DFT results

single Ga adatom on a free-standing pristine 1H-WS2 monolayer by r²SCAN+rVV10 (remark: this method missed its lab check) -> binding energy at the most stable site, relative to the free atom (positive = bound) 0.96 eV, relative energy of the permeation transition state (reference: isolated atom) 4.65 eV, formation energy at the most stable site, referenced to bulk Ga 2.07 eV, relative energy of the pass-through transition state (zero: Ga atom in its bulk) 7.68 eV
copper (space group Fm-3m), pair of substitutional zinc (replacing copper) and interstitial carbon atoms, supercell, N_sites = 108 by RPBE on rescaled r²SCAN geometries (remark: not checked against measurements) -> Eb of the most stable configuration found (Eb > 0 for attraction) 0.012 eV
isolated Pt atom on substrate-free 1H-MoS2 single layer with a same-side S vacancy pair on nearest-neighbour sites of the upper face by r²SCAN+rVV10 (remark: this method missed its lab check) -> binding energy at the most stable site, relative to the free atom (positive = bound) 5.77 eV, relative energy of the permeation transition state (reference: isolated atom) -1.55 eV, formation energy at the most stable site, referenced to bulk Pt 0.34 eV, relative energy of the pass-through transition state (zero: Pt atom in its bulk) 4.56 eV, ΔE at the most stable site, relative to an adatom on the defect-free sheet -2.66 eV, transition-state energy of through-layer migration, adatom on the pristine layer as reference 1.56 eV
single Ru adatom on a free-standing pristine 1H-MoTe2 monolayer by r²SCAN+rVV10 (remark: this method missed its lab check) -> binding energy at the most stable site, relative to the free atom (positive = bound) 4.38 eV, relative energy of the permeation transition state (reference: isolated atom) -2.05 eV, formation energy at the most stable site, referenced to bulk Ru 2.29 eV, relative energy of the pass-through transition state (zero: Ru atom in its bulk) 4.63 eV
single Mo atom on freestanding monolayer 1H-MoSe2 with an O_Se substitutional defect in the upper face by r²SCAN+rVV10 (remark: this method missed its lab check) -> binding energy at the most stable site, relative to the free atom (positive = bound) 2.52 eV, relative energy of the permeation transition state (reference: isolated atom) -0.49 eV, formation energy at the most stable site, referenced to bulk Mo 3.47 eV, relative energy of the pass-through transition state (zero: Mo atom in its bulk) 5.50 eV, ΔE at the most stable site, relative to an adatom on the defect-free sheet -1.55 eV, transition-state energy of through-layer migration, adatom on the pristine layer as reference 0.47 eV
Ru (single atom) / free-standing pristine 1L 1T-HfS2 by HSE06+rVV10 on r²SCAN+rVV10 geometries (remark: the same calculation in r2SCAN+rVV10 missed its lab check) -> binding energy at the most stable site, relative to the free atom (positive = bound) 4.27 eV, relative energy of the permeation transition state (reference: isolated atom) -1.46 eV
one Mo atom on free-standing pristine monolayer h-BN, at 4% biaxial tension by r²SCAN+rVV10 (remark: this method missed its lab check) -> binding energy at the most stable site, relative to the free atom (positive = bound) 0.27 eV, relative energy of the permeation transition state (reference: isolated atom) 4.40 eV, formation energy at the most stable site, referenced to bulk Mo 5.72 eV, relative energy of the pass-through transition state (zero: Mo atom in its bulk) 10.39 eV
one Ag atom on free-standing monolayer GaSe with one Se vacancy in the upper face by HSE06+rVV10 on r²SCAN+rVV10 geometries (remark: the same calculation in r2SCAN+rVV10 missed its lab check) -> binding energy at the most stable site, relative to the free atom (positive = bound) 2.10 eV, relative energy of the permeation transition state (reference: isolated atom) -0.34 eV, ΔE at the most stable site, relative to an adatom on the defect-free sheet -1.57 eV, transition-state energy of through-layer migration, adatom on the pristine layer as reference 0.20 eV
one Cr atom on free-standing monolayer 1H-WS2 with two S vacancies, one in each face and as close as they can be by HSE06+rVV10 on r²SCAN+rVV10 geometries (remark: the same calculation in r2SCAN+rVV10 missed its lab check) -> binding energy at the most stable site, relative to the free atom (positive = bound) 2.46 eV, relative energy of the permeation transition state (reference: isolated atom) 2.03 eV, ΔE at the most stable site, relative to an adatom on the defect-free sheet -1.63 eV, transition-state energy of through-layer migration, adatom on the pristine layer as reference 2.86 eV
Li single atom + V_S(top) + V_S(bottom), nearest pair, in free-standing 1T-HfS2 monolayer by r²SCAN+rVV10 (remark: this method missed its lab check; a site away from the opening is lower) -> binding energy at the most stable site, relative to the free atom (positive = bound) 2.77 eV, formation energy at the most stable site, referenced to bulk Li -1.15 eV, ΔE at the most stable site, relative to an adatom on the defect-free sheet 0.06 eV
Rh adatom on a free-standing 1T-PtS2 monolayer containing a single top-layer S vacancy by r²SCAN+rVV10 (remark: this method missed its lab check) -> binding energy at the most stable site, relative to the free atom (positive = bound) 4.82 eV, relative energy of the permeation transition state (reference: isolated atom) -2.08 eV, formation energy at the most stable site, referenced to bulk Rh 0.97 eV, relative energy of the pass-through transition state (zero: Rh atom in its bulk) 3.71 eV, ΔE at the most stable site, relative to an adatom on the defect-free sheet -1.81 eV, transition-state energy of through-layer migration, adatom on the pristine layer as reference 0.92 eV
lone antimony adatom on suspended monolayer 1H-MoS2 with a molybdenum monovacancy by rev-vdW-DF2 on r²SCAN+rVV10 geometries (remark: the same calculation in r2SCAN+rVV10 missed its lab check) -> binding energy at the most stable site, relative to the free atom (positive = bound) 4.38 eV, relative energy of the permeation transition state (reference: isolated atom) -1.98 eV, ΔE at the most stable site, relative to an adatom on the defect-free sheet -3.88 eV, transition-state energy of through-layer migration, adatom on the pristine layer as reference -1.49 eV
aluminum (space group Fm-3m), interstitial H paired with F sitting off-centre in the Al vacancy, supercell, N_sites = 108 by RPBE on rescaled r²SCAN geometries (remark: not checked against measurements; takes r2SCAN's k-mesh correction, which is too large for this functional; may include binding to the vacancy beside F; the interaction reaches far, so further shells and periodic images may matter) -> Eb of the most stable configuration found (Eb > 0 for attraction) 0.377 eV
iridium (space group Fm-3m), pair of substitutional copper (replacing iridium) and interstitial carbon atoms, 3.36 Å pair in a 108-site cell, 3 host atoms common to both first shells, C–Ir coordination number 6 by r²SCAN (remark: not checked against measurements) -> Eb (positive if bound) 0.246 eV
lone gold adatom on suspended monolayer 1H-MoS2 with a molybdenum monovacancy by rev-vdW-DF2 on r²SCAN+rVV10 geometries (remark: the same calculation in r2SCAN+rVV10 missed its lab check) -> binding energy at the most stable site, relative to the free atom (positive = bound) 3.58 eV, relative energy of the permeation transition state (reference: isolated atom) -3.47 eV, ΔE at the most stable site, relative to an adatom on the defect-free sheet -2.69 eV, transition-state energy of through-layer migration, adatom on the pristine layer as reference -2.57 eV
lone palladium adatom on suspended monolayer 1H-MoSe2 with a molybdenum monovacancy by HSE06+rVV10 on r²SCAN+rVV10 geometries (remark: the same calculation in r2SCAN+rVV10 missed its lab check) -> binding energy at the most stable site, relative to the free atom (positive = bound) 6.30 eV, relative energy of the permeation transition state (reference: isolated atom) -6.22 eV, ΔE at the most stable site, relative to an adatom on the defect-free sheet -4.23 eV, transition-state energy of through-layer migration, adatom on the pristine layer as reference -4.15 eV